Calculated properties

LAK on r2SCAN geometries gives an O atom (neighbours Ga at 1.86 Å (which has 4 O), Zn at 1.95 Å (4 O), In at 2.13 Å (6 O); 1.99 Å from the defect) at an O vacancy (charge +2; the missing O was bonded to 2 Ga and 1 Zn; nearest metals Ga at 2.1 Å, Zn at 2.2 Å, Ga at 2.6 Å, Zn at 3.0 Å and In at 3.2 Å) in amorphous InGaZnO4 (a-InGaZnO4) (remark: such values missed their lab check; a learned potential made the glass) an oxygen-17 quadrupolar coupling C_Q of 5.67 MHz and an asymmetry η_Q of the quadrupole coupling tensor of 0.25.